Computed values

SevenNet-0 (machine-learned potential) gives CdZnSeTe (P3m1) (+1.6% [112̄0] uniaxial strain) an energy relative to the unstrained cell of 0.824 meV/atom and a uniaxial stress, positive in tension of 0.554 GPa.

PBE predicts that the tungsten molybdenum oxide W₂MoO₉ (Cmmm) (-1.6% [001] uniaxial strain) has a longest distance from Mo to its first shell of neighbours of 1.914 Å and a mean transverse strain of 0.117 %.

PBEsol gives ScInN2 (R-3m) (-2.25% uniaxial strain along [0001]) a lattice constant a of 3.264 Å, a lattice constant c of 15.20 Å, a density of 6.668 g/cm³, a mean distance to the nearest neighbour of 2.253 Å, a shortest distance from N to its first shell of neighbours of 2.234 Å and a longest distance from N to its first shell of neighbours of 2.310 Å.

PBE predicts that B6PN5 (P31m) has a calculated smallest direct gap of 3.582 eV.

rSCAN gives the tantalum niobium nitride TaNbN₂ (C2/m) a density of states within about 0.2 eV of the Fermi level of 0.164 states/eV per atom.

LDA gives V₆AlSiC₄ (P6̄m2) a density of states within about 0.4 eV of the Fermi level of 0.565 states/eV per atom.

LDA gives the manganese chloride MnCl₂ (Fm3̄m) (remark: not the ground state) a largest spin moment on one atom of 4.528 μB and an energy relative to the R-3m structure of 253.0 meV/atom.

PBE gives GeC (Cm) a volume of 13 Å³ per atom.

SevenNet-0 (machine-learned potential) gives the indium gallium aluminum arsenide InGaAlAs₃ (P3m1) a volume of 26 Å³ per atom.

mBJ predicts that the lithium hafnium phosphide Li₅HfP₃ (C2/c) has a calculated smallest direct gap of 1.522 eV.

PBEsol predicts that the hafnium zirconium tungsten nitride Hf₂ZrWN₄ (P3m1) (at a pressure of 5 GPa) has a volume of 11 Å³ per atom.

HSEsol predicts that InAlO3 (R3) has a calculated band gap of 3.8 eV.